[DFT-PBEsol] rhenium silver phosphide (ReAg3P2) (space group P-6m2, #187): volumetric mass density = 9.61 g/cc, density of states at the Fermi energy = 0.38 per eV per atom
[DFT (r2SCAN)] Al3Si5P2 (space group I-4m2): volumetric mass density = 2.25 g/cc, cohesive energy per atom = 4.31 eV atom⁻¹, density of states at the Fermi energy = 0.093 per eV per atom
[r2SCAN+rVV10] cesium tin antimonide (Cs4Sn7Sb12) (space group P-43n, #218): volumetric mass density = 5.95 g/cc, cohesive energy per atom = 2.83 eV atom⁻¹, density of states at the Fermi energy = 0.283 per eV per atom
[DFT (r2SCAN)] NdRe2Si2 (space group Imma): volumetric mass density = 10.55 g/cc, signed distance to the hull of all other phases (positive above) = -16 meV per atom, density of states at the Fermi energy = 0.31 per eV per atom
[r2SCAN+rVV10] BeSbBr4 (space group P-42c): volumetric mass density = 4.26 g/cc, signed distance to the hull of all other phases (positive above) = 52 meV per atom, cohesive energy per atom = 2.91 eV atom⁻¹, density of states at the Fermi energy = 0.04 per eV per atom
[DFT (r2SCAN)] anti-Ruddlesden–Popper Ca4Bi2O: volumetric mass density = 5.33 g/cc, signed distance to the hull of all other phases (positive above) = -59 meV per atom, cohesive energy per atom = 3.98 eV atom⁻¹
[vdW-DF3-opt2] calcium tin sulfide (CaSnS2) (space group I4_1/amd, #141): volumetric mass density = 3.91 g/cc
[r2SCAN+rVV10] CsKSnClF3 (space group P21/m): volumetric mass density = 3.85 g/cc, signed distance to the hull of all other phases (positive above) = 63 meV per atom, cohesive energy per atom = 3.87 eV atom⁻¹
[r2SCAN+rVV10] WOSBr6 (space group P1, #1): volumetric mass density = 4.83 g/cc, cohesive energy per atom = 3.22 eV atom⁻¹
[DFT (r2SCAN)] TlCrS2 (space group R-3m): volumetric mass density = 6.41 g/cc, signed distance to the hull of all other phases (positive above) = 17 meV per atom, cohesive energy per atom = 3.70 eV atom⁻¹
[DFT (r2SCAN)] potassium tungsten selenide (KWSe2) (space group P-1, #2): volumetric mass density = 7.06 g/cc, signed distance to the hull of all other phases (positive above) = 193 meV per atom, cohesive energy per atom = 4.13 eV atom⁻¹
[r2SCAN+rVV10] scandium rhenium carbide (Sc5Re2C7) (space group Cmmm, #65): volumetric mass density = 6.68 g/cc, signed distance to the hull of all other phases (positive above) = -86 meV per atom, cohesive energy per atom = 7.13 eV atom⁻¹, density of states at the Fermi energy = 0.18 per eV per atom
[r2SCAN+rVV10] Ba3Hf3GeS10 (space group P-1): volumetric mass density = 5.24 g/cc, signed distance to the hull of all other phases (positive above) = 50 meV per atom, cohesive energy per atom = 5.52 eV atom⁻¹
[DFT (r2SCAN)] zinc tungsten oxide (ZnWO4) (space group P2/c, #13): volumetric mass density = 7.91 g/cc, signed distance to the hull of all other phases (positive above) = -54 meV per atom, cohesive energy per atom = 5.61 eV atom⁻¹ [observed: density 7.87 g/cm³]
[DFT (r2SCAN)] copper gold tin antimonide (CuAu2Sn3Sb3) (space group R3m, #160): volumetric mass density = 8.94 g/cc, signed distance to the hull of all other phases (positive above) = 41 meV per atom, cohesive energy per atom = 3.17 eV atom⁻¹, density of states at the Fermi energy = 0.36 per eV per atom
[r2SCAN+rVV10] LaGa4 (space group I4/mmm): volumetric mass density = 6.89 g/cc, signed distance to the hull of all other phases (positive above) = -2 meV per atom, cohesive energy per atom = 3.84 eV atom⁻¹, density of states at the Fermi energy = 0.31 per eV per atom
[DFT (r2SCAN)] Th-Pt-Cd compound ThPtCd (space group Pnma, #62): volumetric mass density = 12.92 g/cc, signed distance to the hull of all other phases (positive above) = 3 meV per atom, cohesive energy per atom = 5.15 eV atom⁻¹, density of states at the Fermi energy = 0.54 per eV per atom
[r2SCAN+rVV10] MnSbO4 (space group Cmmm, #65): volumetric mass density = 5.95 g/cc, signed distance to the hull of all other phases (positive above) = -14 meV per atom, cohesive energy per atom = 4.79 eV atom⁻¹
[DFT (r2SCAN)] barium copper selenide (Ba2CuSe) (space group Cmcm, #63): volumetric mass density = 4.82 g/cc, signed distance to the hull of all other phases (positive above) = 70 meV per atom, cohesive energy per atom = 3.77 eV atom⁻¹, density of states at the Fermi energy = 0.65 per eV per atom
[DFT (r2SCAN)] Rb2NbOCl5 (space group Pc): volumetric mass density = 2.99 g/cc, signed distance to the hull of all other phases (positive above) = -2 meV per atom, cohesive energy per atom = 4.02 eV atom⁻¹
[r2SCAN+rVV10] Zr3C2Bi2 (space group R-3m, #166): volumetric mass density = 8.58 g/cc, signed distance to the hull of all other phases (positive above) = -32 meV per atom, cohesive energy per atom = 6.31 eV atom⁻¹, density of states at the Fermi energy = 0.22 per eV per atom
[DFT (r2SCAN)] zirconium iridium boride (Zr5Ir3B) (space group P6_3/mcm, #193): volumetric mass density = 10.87 g/cc, signed distance to the hull of all other phases (positive above) = 144 meV per atom, cohesive energy per atom = 6.97 eV atom⁻¹, density of states at the Fermi energy = 1.01 per eV per atom
[r2SCAN+rVV10] Li-Cu-Al compound Li2CuAl (space group P4_2/mmc, #131): volumetric mass density = 3.19 g/cc, cohesive energy per atom = 2.88 eV atom⁻¹, density of states at the Fermi energy = 0.307 per eV per atom
[r2SCAN+rVV10] AlSnTe (space group R-3m): volumetric mass density = 4.65 g/cc, signed distance to the hull of all other phases (positive above) = 45 meV per atom, cohesive energy per atom = 3.49 eV atom⁻¹
[DFT (r2SCAN)] lithium platinum telluride (LiPtTe) (space group P6_3mc, #186): volumetric mass density = 9.35 g/cc, cohesive energy per atom = 3.78 eV atom⁻¹, density of states at the Fermi energy = 0.517 per eV per atom
[DFT (r2SCAN)] gallium aluminum nitride (GaAl2N3) (space group P3m1, #156): volumetric mass density = 4.27 g/cc, signed distance to the hull of all other phases (positive above) = 19 meV per atom, cohesive energy per atom = 5.35 eV atom⁻¹
[DFT-PBEsol] HfRhGe (space group P-62m): volumetric mass density = 12.22 g/cc, density of states at the Fermi energy = 0.69 per eV per atom
[r2SCAN+rVV10] CdZr(BO3)2 (space group R-3, #148): volumetric mass density = 4.91 g/cc, signed distance to the hull of all other phases (positive above) = 7 meV per atom, cohesive energy per atom = 6.45 eV atom⁻¹
[r2SCAN+rVV10] zinc-blende cuprous iodide: volumetric mass density = 5.92 g/cc, signed distance to the hull of all other phases (positive above) = 26 meV per atom, cohesive energy per atom = 2.96 eV atom⁻¹ [observed: density 5.63 g/cm³ (marshite), cohesive energy 2.65 eV per atom]
[DFT (r2SCAN)] Mg-Ni-Ga compound MgNi2Ga (space group Fm-3m, #225): volumetric mass density = 7.01 g/cc, signed distance to the hull of all other phases (positive above) = 41 meV per atom, cohesive energy per atom = 3.77 eV atom⁻¹, density of states at the Fermi energy = 0.56 per eV per atom
[r2SCAN+rVV10] TlICl2 (space group R-3m, #166): volumetric mass density = 5.51 g/cc, cohesive energy per atom = 2.34 eV atom⁻¹
[DFT (r2SCAN)] Li3Pt2Ag (space group P-3m1): volumetric mass density = 10.01 g/cc, cohesive energy per atom = 3.61 eV atom⁻¹, density of states at the Fermi energy = 0.285 per eV per atom